Computed values

interstitial hydrogen in amorphous indium tungsten zinc oxide (In:W:Zn = 3:1:2), independent structural model 3 with 155 atoms by r2SCAN meta-GGA (remark: a learned potential made the glass; the activation energy is too high, to judge by measurements on In-Ga-Zn oxides) → migration energy for long-range transport measured from the global-minimum site, charge state +1 1.29 eV
substrate-free film of 7 cation layers cut parallel to (0001) from a wurtzite-type GaN crystal (P63mc), 2×2 lateral cell, 3 adsorbed OH⁻ on the positive polar face and 3 H⁺ on the negative one, 1 Sc on Ga sites per 35 Å² in the central layers of the film by r2SCAN+rVV10 (remark: not checked against measurements) → average change in bond vectors upon doping, cation layer 1 counted from the polarization-positive face 0.01 angstrom, average change in bond vectors upon doping, cation layer 2 counted from the polarization-positive face 0.01 angstrom, average change in bond vectors upon doping, cation layer 3 counted from the polarization-positive face 0.03 angstrom, average change in bond vectors upon doping, cation layer 4 counted from the polarization-positive face 0.06 angstrom, average change in bond vectors upon doping, cation layer 5 counted from the polarization-positive face 0.03 angstrom, average change in bond vectors upon doping, cation layer 6 counted from the polarization-positive face 0.01 angstrom
bare Si(100)-p(2×2) surface with asymmetric dimers, one impact of a neutral 25 eV Cl atom, at normal incidence, lateral offsets 1.79 Å from Si at the top and 0.84 Å from Si 1.4 Å down from the top, surface at 0 K by r2SCAN molecular dynamics (remark: not checked against measurements; not converged with the k-mesh; one trajectory, not a mean) → relaxed depth of the retained Cl under the host's uppermost atom, negative when above -1.0 angstrom, number of the slab's original bonds that stay broken between surviving atoms after relaxing 3, new-bond count of the slab between retained atoms, after relaxing 3
reaction H2* → 2 H* on Al-terminated γ-TiAl(110) precovered with 10.2 CH3 per nm², surface cell area 1.37 nm² by harmonic transition-state theory on optB88-vdW//rev-vdW-DF2 (remark: the same calculation in rev-vdW-DF2 missed its lab check on clean surfaces' barriers; the layer has a lower arrangement that the search missed; the surface itself rearranges; counts from the reactant's rearranged layer; may include a further rebuilding of the surface) → log₁₀ of the reaction probability per gas-surface collision at 300 °C, without blocking by the layer -12.8
Ti substituting for Al at the Σ9 (221)[1$\bar{1}$0] symmetric tilt grain boundary in CsCl-type RuAl, area per solute atom of 0.80 nm² by RPBE (remark: not checked against measurements) → E$_{seg}$ at the most stable segregation site, relative to a substitutional site in bulk RuAl (negative if bound) 0.05 eV
gas-phase ligand-exchange reaction SiH$_{2}$I$_{2}$ + SiCl(CH$_{3}$)$_{3}$ → SiH$_{2}$ClI + SiI(CH$_{3}$)$_{3}$ by ωB97X-D3(BJ) → bond length r(Si–I) (reactant 1, reacting bond) 2.41 angstrom, first-reactant Mayer bond order for the Si–I bond that undergoes reaction 1.18, q$_{Hirshfeld}$(Si) in the first reactant 0.24 e, Si–Cl interatomic distance for the bond undergoing reaction in the second reactant 2.08 angstrom, Si–Cl Mayer bond order in the second reactant (reacting bond) 1.09, Hirshfeld atomic charge q(Si) in the second reactant 0.39 e
the aqueous conversion of [Ca(SO4)(OH)(H2O)5]⁻ (distorted pentagonal bipyramidal, singlet, ligand bound by 1 sulfuryl O) to [Ca(SO4)(OH)(H2O)4]⁻ (pentagonal bipyramidal, singlet, ligand bound by 2 sulfuryl O), balanced by liquid water; ligand, in any protonation state: sulfate by r2SCAN-D4/SMD//B3LYP-D4 with no outer waters (remark: not checked against measurements) → standard Gibbs free energy change at 25 °C 3.2 kJ/mol
H$_{2}$* → 2 H* on N(CH$_{3}$)$_{2}$-precovered Mo(110) (4.5 N(CH$_{3}$)$_{2}$/nm²), surface cell area 1.12 nm² by harmonic transition-state theory on rev-vdW-DF2 (remark: this method missed its lab check on clean surfaces' barriers; the layer rearranges into a higher form than its reference, and a lower one may exist; any barrier to entering the layer is left out; no saddle, as the path falls straight to the products) → log₁₀ of the reaction probability per gas-surface collision at 300 °C, without blocking by the layer -1.1
amorphous InZnO_x (In/Zn = 1/5), O atom (bonded to 2 In and 2 Zn; 3.84 Å from the defect) at an O vacancy with one H 4.0 Å away (charge -1; as H on metal; the missing O was bonded to 4 Zn; the metals nearest to the vacant site are In at 1.9 Å, Zn at 2.0 Å, Zn at 2.0 Å, Zn at 2.0 Å and In at 3.2 Å) by r2SCAN meta-GGA (remark: such values missed their lab check; a learned potential made the glass; it may ionize in a larger cell; metals trap two of the electrons, and in HSE06 such forms are almost never as stable as charge +1) → ¹⁷O C_Q -2.83 MHz, electric field gradient asymmetry parameter 0.40
protonolysis reaction SiHCl$_{3}$(g) + HBr(g) → SiHBrCl$_{2}$(g) + HCl(g) by ωB97X-D3(BJ) → singlet TS entropy relative to isolated reactants (T = 298 K, p = 1 bar) -133.1 J/(mol K), ZPVE term in the enthalpy barrier for the singlet channel with respect to infinitely separated reactants -0.5 kJ/mol
gaseous PtO(acac)2, acac: acetylacetonate by ωB97M-V//ωB97X-D3(BJ) → spin multiplicity of the ground state 1
amorphous GaZnO_x (Ga/Zn = 1/2), Ga atom (bonded to 4 O; 3.35 Å from the defect) at an O vacancy holding one H (charge -1; as H on metal; the missing O was bonded to 1 Ga and 3 Zn; nearest metals Ga at 1.8 Å, Zn at 2.1 Å, Zn at 2.2 Å, Zn at 2.8 Å and Zn at 3.2 Å) by HSE06 on r2SCAN geometries (remark: such values missed their lab check; a learned potential made the glass; metals trap two of the electrons, and in HSE06 such forms are almost never as stable as charge +1) → ⁷¹Ga quadrupole coupling C_Q (eQV_zz/h) 21.7 MHz
amorphous In-Ga-Zn oxide (In:Ga:Zn = 10:1:1), O atom (bonded to 3 In; 2.74 Å from the defect) at an O vacancy (charge +2; the missing O was bonded to 4 In; nearest metals In at 2.1 Å, In at 2.4 Å, In at 2.4 Å, In at 2.7 Å and In at 3.6 Å) by LAK on r2SCAN geometries (remark: such values missed their lab check; a learned potential made the glass) → ¹⁷O C_Q 3.68 MHz
XeF2 adsorbed on bare GaAs(110), coverage 0.74 per nm², reacted: split into Xe (unbound), F (on Ga) and F (on As), 2 Xe-F bonds opened by RPBE-D3//r2SCAN+rVV10 (remark: the same calculation in r2SCAN+rVV10 missed its lab check) → reaction energy for chemisorption from the gas, with reaction at the surface (negative = exothermic) -4.63 eV
C2H2 adsorbed on Si-terminated ZrSi2(021) (axes c < a < b) by detailed balance with unit sticking on optB88-vdW//rev-vdW-DF2 (remark: the same calculation in rev-vdW-DF2 missed its lab check on binding energies) → log10 of the thermal desorption rate constant k$_{des}$ in s⁻¹ at 200 °C -8.3, log10 of the thermal desorption rate constant k$_{des}$ in s⁻¹ at 300 °C -3.9, log10 of the thermal desorption rate constant k$_{des}$ in s⁻¹ at 400 °C -0.8
wurtzite ZnO (space group P63mc), Pt on Zn's site, charge -1, 1 unpaired electron, Pt relaxed off the site, no free-carrier scattering, 1e20 defects/cm³ by PBEsol (partly with r2SCAN force constants) + T-matrix and Boltzmann transport (remark: the same calculation in r2SCAN missed its lab check on dopants that give free carriers; the defect's scattering is probably a little low; leaves out scattering by the defect's spin or reorientation; the longest shear waves are probably too slow) → average rate of phonon scattering by defects at 0.5 THz from bond-stiffness changes alone 0.23 ns⁻¹, average rate of phonon scattering by defects at 1 THz from bond-stiffness changes alone 8.8 ns⁻¹
amorphous In-Ga-Zn oxide (In:Ga:Zn = 1:2:1), In atom (neighbours O at 2.09, 2.11, 2.15, 2.17 and 2.34 Å; nearest metal Ga at 3.04 Å; 4.83 Å from the defect) at an O vacancy with two H 2.4 and 2.7 Å away (charge +1; as H2; the missing O was bonded to 1 In, 1 Ga and 1 Zn; the metals nearest to the vacant site are Ga at 2.0 Å, Zn at 2.0 Å, In at 2.9 Å, Ga at 3.1 Å and Ga at 3.2 Å) by LAK on r2SCAN geometries (remark: not checked against measurements; a learned potential made the glass; the isotropic part lacks core polarization; this form is never the stable one in HSE06) → isotropic hyperfine parameter a for In-115 93.0 MHz, principal value of A(¹¹⁵In) with the smallest magnitude 92.0 MHz, ¹¹⁵In hyperfine interaction along the principal axis of second-strongest coupling 92.0 MHz, principal value of A(¹¹⁵In) with the largest magnitude 94.0 MHz
adsorbed atomic H on Si-terminated TaSi$_{2}$(10$\bar{1}$2) precovered with 5.2 × 10¹⁴ Cl atoms/cm², surface cell area 1.53 nm² by rev-vdW-DF2 → nearest-neighbour H_ads–Si_surf distance 1.51 angstrom
fluorinated m-HfO$_{2}$($\bar{1}$11) at a coverage of 18.3 F atoms nm⁻², intact adsorbed H2O2, coverage = 0.76/nm2 by r2SCAN on r2SCAN+rVV10 geometries (remark: the surface is metastable, as it has a lower form; a bond of the surface opens) → E$_{vac}$(with adsorbate) − E$_{vac}$(without adsorbate) -0.40 eV
a single Al adatom at an A step (with a square microfacet) of Zr(0001) by DFT (PBEsol) → distance to the closest Zr atom at the foot of the step 2.81 angstrom, size of the Hirshfeld local spin moment at the step foot 0.00 μ_B
AlSb (F-43m) with Se on 6.25% of the Sb sites (1.1×10²¹ cm⁻³), periodic array of neutral dopants, at the undoped r2SCAN+rVV10 lattice, no spin-orbit coupling by LAK on r2SCAN geometries (remark: not checked against measurements) → doping-induced shift of the lowest level of the split conduction band edge -0.133 eV, unfolded spectral weight of the lowest component of the split conduction band minimum 66 %, dopant-induced shift of the second-lowest CBM sublevel 0.114 eV, unfolding weight of the second CBM sublevel in order of increasing energy 30 %
zircon (ZrSiO$_{4}$), F$_{O}$–H$_{i}$ pair, charge -1, spin 1/2, about C1 symmetry, nucleus: O with 1 Si at 1.65 Å and 2 Zr at 2.17 to 2.25 Å, 4.49 Å from the atom with the most spin by PBEsol on HSE06 geometries → ¹⁷O A$_{iso}$ -6.70 MHz, ¹⁷O dipolar hyperfine coupling T (A∥ = a$_{iso}$ + 2T) -0.22 MHz, net spin within the atom's Voronoi cell 0.001 electrons
cubic Y$_{2}$O$_{3}$, Ge$_{Y}$–Si$_{Y}$ pair, charge -2, on the Y site with 6 O at 2.25 to 2.33 Å, atom: O with 1 Si at 1.65 Å and 2 Y at 2.41 Å, 1.7 Å from the defect by r2SCAN meta-GGA → ground-state partial charge on oxygen from Bader analysis -1.57 e, Bader charge difference Δq of O (defective minus pristine crystal) -0.10 e
interstitial C near the SiO$_{2}$/4H-SiC interfaces on both polar faces (model 3), Si-face (0001) 4H-SiC/a-SiO$_{2}$ interface 1, 1.3 Å on the SiO$_{2}$ side, bonded to 1 O + 1 Si in the +2 state and to 1 O + 2 Si in the -2 state by HSE06 hybrid DFT (remark: one site in one model; shallow levels aren't counted; includes a wider rearrangement of the stack) → stable charge state at the VBM of 4H-SiC 1 e, equilibrium charge state at E$_{F}$ = E$_{C}$ in 4H-SiC -1 e
β-Ga$_{2}$O$_{3}$, Zr$_{Ga}$–Va$_{Ga}$ pair, on two Ga sites with 4 and 6 O neighbours (mean bond lengths 1.84 and 2.00 Å, respectively), total moment 1 μB at q = -1 and 0 μB at q = -2, metastable geometry at q = -1 and -2 by r2SCAN meta-GGA (remark: one charge is never the lowest (negative U)) → mass-weighted structural difference ΔQ = (Σ m$_{i}$ ΔR_i²)^½ between charge states -1 and -2 2.29 amu^½ Å, largest atom displacement on changing charge state, -1/-2 0.16 angstrom
ruthenium silicide (RuSi) (space group Pm$\bar{3}$m), point defect Hf$_{Si}$ by r2SCAN meta-GGA → partial charge on hafnium from Bader analysis 1.63 e, Hf magnetic moment 0 μ_B, defect relaxation volume 8.6 Å3, minimum Hf-Ru distance 2.61 angstrom, minimum Hf-Si distance 2.93 angstrom
gas-phase reaction Hf(CH3)2Cp2 + SiH3OSiOSiH3 → Hf(Si(CH3)(OSiH3)2)(CH3)Cp2, second reactant: a molecular model of a twofold Si, which is a silylene; surface modeled: silica by ωB97X-D3(BJ) → q$_{Hirshfeld}$(Hf) in the product 0.44 e, product Hirshfeld net charge on the reaction-site Si 0.30 e
Si$_{46}$N$_{32}$C$_{26}$H$_{28}$ model of a-SiCN:H at 21 at% H, reaction Si-N + HCl → Si-Cl + H-N of one molecule with one Si-N bond, at one 1.71 Å bond picked for a low transition state and as typical, with the attacked Si bonded to 1 H and 3 N, and the leaving N to 1 H and 2 Si at angles of 92° and 131° to the bond by transition-state theory on r2SCAN+rVV10 (remark: not checked against measurements; the glass is a bond-switching model; this glass's gap and easiest reactions may be those of defects; the highest of 2 saddles; the attacked bond doesn't fully break; no tunnelling or back reaction) → common logarithm of the rate constant in s⁻¹ at T = 400 °C, given a molecule neighboring the bond 11.5, log₁₀ of the pseudo-first-order rate constant per bond in s⁻¹, in equilibrium with gas at 1 bar and 400 °C 8.5, common logarithm of the rate constant in s⁻¹ at T = 900 °C, given a molecule neighboring the bond 11.9, log₁₀ of the pseudo-first-order rate constant per bond in s⁻¹, in equilibrium with gas at 1 bar and 900 °C 7.3
the reaction Hf(cyclo[CCHCHCHCH])(N(CH3)2)3* → Hf(N(CH3)2)3* + cyclo[CCHCHCHCH]* on Hf/N-terminated HfN(100) by harmonic transition-state theory on RPBE//rev-vdW-DF2 (remark: no saddle was found on the path) → 300 °C reverse rate constant per site at unit coverages, log10(k/s⁻¹) 10.2
protonolysis reaction Ti(OH)F$_{3}$(g) + H$_{2}$O(g) → Ti(OH)$_{2}$F$_{2}$(g) + HF(g) by ωB97M-V//ωB97X-D3(BJ) (remark: this method missed its lab check on activation energies; the saddle lies below the separated products) → enthalpy barrier at 298 K with respect to the free reactants on the singlet potential energy surface 31.5 kJ/mol
quartz (SiO$_{2}$) (space group P3$_{2}$21), N$_{O}$–Li$_{i}$ pair, μ$_{tot}$(q = +1) = 1 μB, μ$_{tot}$(q = 0) = 0 μB by r2SCAN meta-GGA (remark: such barriers missed their lab check, and real ones can be far lower) → nonradiative hole capture barrier in the Marcus approximation, charge state 0 before capture 0.01 eV
monoclinic ZrO$_{2}$ (space group P2$_{1}$/c), Cl$_{O}$–La$_{Zr}$ pair, S = 1/2 center of charge -1 and roughly C1 symmetry, on the O site coordinated by 3 Zr at 2.09 Å on average by HSE06 hybrid DFT → sum of Cl atomic spin populations 0.01 electrons, sum of La atomic spin populations 0.00 electrons, sum of O atomic spin populations 0.28 electrons, sum of Zr atomic spin populations 0.70 electrons